amorphous oxide with a metal composition of In:Ga:Zn = 1:2:1, O atom (bonded to 2 In and 2 Ga; 2.73 Å from the defect) at an O vacancy with two H 2.2 and 4.7 Å away (charge +2; as one H on metal and a hydroxyl; the missing O was bonded to 2 In, 1 Ga and 1 Zn; the metals nearest to the vacant site are Zn at 2.0 Å, Ga at 2.1 Å, In at 2.5 Å, In at 2.9 Å and Ga at 3.2 Å) by LAK on r2SCAN geometries (remark: such values missed their lab check; a learned potential made the glass) → ¹⁷O C_Q -2.37 MHz
a-InGaO (In:Ga = 1:2), O atom (bonded to 1 In and 2 Ga; to 2 In and 2 Ga without the defect; 1.82 Å from the defect) at an O vacancy (charge +2; the missing O was bonded to 1 In and 2 Ga; nearest metals Ga at 2.1 Å, In at 2.1 Å, Ga at 2.2 Å, Ga at 2.6 Å and Ga at 3.4 Å) by DFT-r2SCAN (remark: such values missed their lab check; a learned potential made the glass) → ¹⁷O C_Q 4.50 MHz, EFG tensor asymmetry 0.15
amorphous oxide with a metal composition of In:Ga:Zn = 2:3:1, O atom (bonded to 2 In and 1 Zn at 1.89 to 2.20 Å), defect-free, quenched sample 3 by r2SCAN with semicore states (remark: such values missed their lab check; a learned potential made the glass) → ¹⁷O C_Q 6.86 MHz
amorphous oxide with a metal composition of In:Ga:Zn = 3:1:2, O atom (bonded to 1 In and 2 Ga; 2.58 Å from the defect) at interstitial H (charge -1; as a hydroxyl; nearest metals Zn at 2.4 Å, Zn at 2.5 Å, Ga at 2.9 Å, Ga at 3.2 Å and In at 3.3 Å) by LAK on r2SCAN geometries (remark: such values missed their lab check; a learned potential made the glass; it may ionize in a larger cell; metals trap two of the electrons, and in HSE06 such forms are almost never as stable as charge +1; includes a lasting rearrangement of the glass) → ¹⁷O C_Q 5.20 MHz
a-InZnO (In:Zn = 1:1), O atom (bonded to 4 In; 3.13 Å from the defect) at an O vacancy (charge 0; the missing O was bonded to 4 In; nearest metals In at 1.4 Å, In at 2.0 Å, In at 2.4 Å, In at 2.5 Å and Zn at 3.3 Å) by LAK on r2SCAN geometries (remark: such values missed their lab check; a learned potential made the glass) → ¹⁷O C_Q -0.91 MHz
a-GaZnO (Ga:Zn = 5:1), O atom (bonded to 3 Ga at 1.86 to 1.94 Å), defect-free, quenched sample 5 by r2SCAN with semicore states (remark: such values missed their lab check; a learned potential made the glass) → ¹⁷O C_Q 5.25 MHz
amorphous In-Ga-Zn oxide (In:Ga:Zn = 5:1:6), O atom (bonded to 1 In and 3 Zn; 3.50 Å from the defect) at interstitial H (charge -1; as a hydroxyl; nearest metals Zn at 2.3 Å, Zn at 2.4 Å, Zn at 2.5 Å, In at 2.9 Å and Zn at 2.9 Å) by LAK on r2SCAN geometries (remark: such values missed their lab check; a learned potential made the glass; it may ionize in a larger cell; metals trap two of the electrons, and in HSE06 such forms are almost never as stable as charge +1; includes a lasting rearrangement of the glass) → ¹⁷O C_Q 3.23 MHz
amorphous oxide with a metal composition of In:Ga:Zn = 1:1:2, O atom (bonded to 1 In, 1 Ga and 1 Zn; 3.14 Å from the defect) at interstitial H (charge +1; as a hydroxyl; nearest metals Ga at 2.5 Å, In at 2.7 Å, Zn at 2.7 Å, Zn at 2.7 Å and Zn at 2.9 Å) by HSE06 on r2SCAN geometries (remark: such values missed their lab check; a learned potential made the glass) → ¹⁷O C_Q 5.34 MHz
amorphous In-Ga-Zn oxide (In:Ga:Zn = 3:1:1), O atom (bonded to 3 In; to 3 In and 1 Ga without the defect; 2.77 Å from the defect) at an O vacancy holding one H (charge +1; as H on metal; the missing O was bonded to 4 In; nearest metals In at 2.1 Å, In at 2.2 Å, In at 2.6 Å, In at 2.6 Å and In at 3.7 Å) by HSE06 on r2SCAN geometries (remark: such values missed their lab check; a learned potential made the glass) → ¹⁷O C_Q 4.63 MHz
amorphous oxide with a metal composition of In:Ga:Zn = 10:1:1, O atom (bonded to 3 In and 1 Ga; 2.64 Å from the defect) at an O vacancy holding one H (charge +1; as H on metal; the missing O was bonded to 3 In and 1 Ga; nearest metals Ga at 1.8 Å, In at 2.2 Å, In at 2.5 Å, In at 2.8 Å and In at 3.6 Å) by HSE06 on r2SCAN geometries (remark: such values missed their lab check; a learned potential made the glass; the structure isn't a minimum in HSE06) → ¹⁷O C_Q -2.24 MHz
a-GaZnO (Ga:Zn = 1:2), O atom (bonded to 4 Zn; 2.79 Å from the defect) at interstitial H (charge -1; as H on metal; nearest metals Zn at 1.7 Å, Ga at 1.7 Å, Zn at 2.7 Å, Zn at 3.0 Å and Zn at 3.1 Å) by LAK on r2SCAN geometries (remark: such values missed their lab check; a learned potential made the glass; usually not the lowest form at this charge) → ¹⁷O C_Q -1.09 MHz
a-GaZnO (Ga:Zn = 1:5), O atom (bonded to 3 Zn; to 4 Zn without the defect; 3.74 Å from the defect) at interstitial H (charge -1; as a hydroxyl; nearest metals Zn at 2.3 Å, Zn at 2.3 Å, Ga at 2.4 Å, Zn at 2.4 Å and Zn at 2.6 Å) by DFT-r2SCAN (remark: such values missed their lab check; a learned potential made the glass; it may ionize in a larger cell; metals trap two of the electrons, and in HSE06 such forms are almost never as stable as charge +1) → ¹⁷O C_Q 2.00 MHz, EFG tensor asymmetry 0.89
amorphous Ga-Zn oxide (Ga:Zn = 2:1), O atom (bonded to 2 Ga and 1 Zn at 1.84 to 1.96 Å) (the lower in coupling of 2 such), defect-free, quenched sample 8 by LAK on r2SCAN geometries (remark: such values missed their lab check; a learned potential made the glass) → ¹⁷O C_Q 2.42 MHz
a-InZnO (In:Zn = 1:3), O atom (bonded to 4 Zn at 1.95 to 2.02 Å), defect-free, quenched sample 7 by r2SCAN with semicore states (remark: such values missed their lab check; a learned potential made the glass) → ¹⁷O C_Q -1.56 MHz
amorphous In-Ga-Zn oxide (In:Ga:Zn = 4:1:1), O atom (bonded to 1 In and 2 Zn; 2.92 Å from the defect) at an O vacancy (charge +2; the missing O was bonded to 2 In and 1 Ga; nearest metals In at 2.3 Å, Ga at 2.6 Å, In at 2.8 Å, Zn at 3.0 Å and In at 3.8 Å) by DFT-r2SCAN (remark: such values missed their lab check; a learned potential made the glass) → ¹⁷O C_Q 4.85 MHz, EFG tensor asymmetry 0.24
amorphous oxide with a metal composition of In:Ga:Zn = 1:3:2, O atom (bonded to 1 In and 2 Ga; 2.78 Å from the defect) at interstitial H (charge +1; as a hydroxyl; nearest metals Ga at 2.4 Å, Ga at 2.5 Å, Ga at 2.5 Å, Zn at 2.6 Å and In at 3.1 Å) by HSE06 on r2SCAN geometries (remark: such values missed their lab check; a learned potential made the glass) → ¹⁷O C_Q 4.96 MHz
amorphous Ga$_{2}$O$_{3}$, O atom (bonded to 3 Ga at 1.83 to 2.16 Å), defect-free, quenched sample 6 by LAK on r2SCAN geometries (remark: such values missed their lab check; a learned potential made the glass) → ¹⁷O C_Q 4.20 MHz
a-GaZnO (Ga:Zn = 1:1), O atom (bonded to 1 Ga and 2 Zn; 3.21 Å from the defect) at an O vacancy holding one H (charge -1; as H on metal; the missing O was bonded to 1 Ga and 3 Zn; nearest metals Ga at 1.8 Å, Zn at 2.6 Å, Zn at 2.6 Å, Zn at 2.7 Å and Ga at 2.8 Å) by LAK on r2SCAN geometries (remark: such values missed their lab check; a learned potential made the glass; metals trap two of the electrons; includes a lasting rearrangement of the glass) → ¹⁷O C_Q 5.19 MHz
amorphous oxide with a metal composition of In:Ga:Zn = 2:1:1, O atom (bonded to 1 In and 2 Ga; 3.71 Å from the defect) at an O vacancy holding two H (charge 0; as two H on metals; the missing O was bonded to 1 In, 2 Ga and 1 Zn; nearest metals Ga at 1.7 Å, Zn at 1.8 Å, In at 2.2 Å, Ga at 3.1 Å and In at 3.7 Å) by DFT-r2SCAN (remark: such values missed their lab check; a learned potential made the glass) → ¹⁷O C_Q -4.47 MHz, EFG tensor asymmetry 0.69
amorphous In-Zn oxide (In:Zn = 5:1), O atom (bonded to 2 In and 2 Zn; 1.84 Å from the defect) at an O vacancy holding two H (charge +2; as one H on metal and a hydroxyl; the missing O was bonded to 2 In and 1 Zn; nearest metals Zn at 1.8 Å, In at 2.2 Å, In at 2.5 Å, In at 3.4 Å and In at 3.4 Å) by LAK on r2SCAN geometries (remark: such values missed their lab check; a learned potential made the glass) → ¹⁷O C_Q 2.98 MHz
a-InGaO (In:Ga = 1:1), O atom (bonded to 1 In and 2 Ga; 3.46 Å from the defect) at interstitial H (charge -1; as a hydroxyl; nearest metals Ga at 2.3 Å, In at 2.6 Å, In at 2.7 Å, Ga at 2.7 Å and Ga at 2.7 Å) by HSE06 on r2SCAN geometries (remark: such values missed their lab check; a learned potential made the glass; metals trap two of the electrons, and in HSE06 such forms are almost never as stable as charge +1; includes a lasting rearrangement of the glass) → ¹⁷O C_Q 5.44 MHz
a-InZnO (In:Zn = 1:5), O atom (bonded to 1 In and 3 Zn; 3.26 Å from the defect) at an O vacancy (charge 0; the missing O was bonded to 4 Zn; nearest metals Zn at 1.6 Å, Zn at 1.7 Å, Zn at 1.8 Å, Zn at 2.5 Å and In at 3.0 Å) by HSE06 on r2SCAN geometries (remark: such values missed their lab check; a learned potential made the glass; it may ionize in a larger cell; the sign means little, as η is near 1) → ¹⁷O C_Q -2.32 MHz
amorphous oxide with a metal composition of In:Ga:Zn = 2:1:3, O atom (bonded to 1 In and 3 Zn; 3.41 Å from the defect) at an O vacancy (charge +2; the missing O was bonded to 2 In and 1 Zn; nearest metals Zn at 2.1 Å, In at 2.4 Å, In at 2.8 Å, Zn at 3.1 Å and Zn at 3.1 Å) by DFT-r2SCAN (remark: such values missed their lab check; a learned potential made the glass; includes a lasting rearrangement of the glass) → ¹⁷O C_Q 3.60 MHz, EFG tensor asymmetry 0.31
a-InGaO (In:Ga = 2:1), O atom (bonded to 3 In and 1 Ga; 3.96 Å from the defect) at an O vacancy holding two H (charge 0; as two H on metals; the missing O was bonded to 2 In and 1 Ga; nearest metals Ga at 1.9 Å, In at 2.0 Å, In at 2.1 Å, In at 3.4 Å and In at 3.8 Å) by HSE06 on r2SCAN geometries (remark: such values missed their lab check; a learned potential made the glass; the structure isn't a minimum in HSE06; includes a lasting rearrangement of the glass; the sign means little, as η is near 1) → ¹⁷O C_Q -2.49 MHz
amorphous In-Ga-Zn oxide (In:Ga:Zn = 1:4:1), O atom (bonded to 1 In and 3 Ga; 2.41 Å from the defect) at interstitial H (charge -1; as H on metal; nearest metals Ga at 1.6 Å, Ga at 1.6 Å, Ga at 2.5 Å, Ga at 3.1 Å and Ga at 3.3 Å) by DFT-r2SCAN (remark: such values missed their lab check; a learned potential made the glass; usually not the lowest form at this charge; includes a lasting rearrangement of the glass) → ¹⁷O C_Q -3.97 MHz, EFG tensor asymmetry 0.70
amorphous In-Ga oxide (In:Ga = 1:5), O atom (bonded to 1 In and 2 Ga; 3.34 Å from the defect) at interstitial H (charge +1; as a hydroxyl; nearest metals Ga at 2.3 Å, In at 2.6 Å, Ga at 2.7 Å, In at 2.9 Å and In at 2.9 Å) by HSE06 on r2SCAN geometries (remark: such values missed their lab check; a learned potential made the glass) → ¹⁷O C_Q 6.12 MHz
a-InZnO (In:Zn = 2:1), O atom (bonded to 3 In and 1 Zn; to 3 In without the defect; 2.70 Å from the defect) at interstitial H (charge -1; as H on metal; nearest metals In at 2.0 Å, In at 2.1 Å, In at 2.8 Å, In at 3.0 Å and Zn at 3.0 Å) by HSE06 on r2SCAN geometries (remark: such values missed their lab check; a learned potential made the glass; usually not the lowest form at this charge; includes a lasting rearrangement of the glass) → ¹⁷O C_Q 2.07 MHz
amorphous oxide with a metal composition of In:Ga:Zn = 5:1:3, O atom (bonded to 2 In and 2 Zn; 3.37 Å from the defect) at an O vacancy holding one H (charge -1; as H on metal; the missing O was bonded to 1 In, 1 Ga and 1 Zn; nearest metals Zn at 1.5 Å, In at 2.1 Å, Ga at 2.5 Å, Zn at 3.3 Å and Zn at 3.4 Å) by HSE06 on r2SCAN geometries (remark: such values missed their lab check; a learned potential made the glass; it may ionize in a larger cell; metals trap two of the electrons, and in HSE06 such forms are almost never as stable as charge +1; the sign means little, as η is near 1) → ¹⁷O C_Q -1.93 MHz
amorphous oxide with a metal composition of In:Ga:Zn = 3:2:1, O atom (bonded to 2 In and 1 Ga; 2.97 Å from the defect) at an O vacancy holding one H (charge -1; as H on metal; the missing O was bonded to 1 In, 1 Ga and 2 Zn; nearest metals Ga at 1.8 Å, Zn at 2.1 Å, In at 2.4 Å, Zn at 2.7 Å and Ga at 3.2 Å) by HSE06 on r2SCAN geometries (remark: such values missed their lab check; a learned potential made the glass; it may ionize in a larger cell; metals trap two of the electrons, and in HSE06 such forms are almost never as stable as charge +1; the sign means little, as η is near 1) → ¹⁷O C_Q 4.65 MHz
a-InZnO (In:Zn = 1:2), O atom (bonded to 3 In and 1 Zn; 2.76 Å from the defect) at interstitial H (charge +1; as a hydroxyl; nearest metals Zn at 2.2 Å, Zn at 2.5 Å, In at 2.6 Å, In at 2.6 Å and In at 2.8 Å) by HSE06 on r2SCAN geometries (remark: such values missed their lab check; a learned potential made the glass) → ¹⁷O C_Q 1.09 MHz
amorphous InGaZnO$_{4}$ cooled from the melt at 3 K/ps, O atom (bonded to 2 In and 2 Zn at 1.96 to 2.20 Å), defect-free, quenched sample 6 by LAK on r2SCAN geometries (remark: such values missed their lab check; a learned potential made the glass) → ¹⁷O C_Q 3.31 MHz
amorphous In-Ga oxide (In:Ga = 3:1), O atom (bonded to 4 In at 2.10 to 2.27 Å), defect-free, quenched sample 8 by LAK on r2SCAN geometries (remark: such values missed their lab check; a learned potential made the glass) → ¹⁷O C_Q 1.92 MHz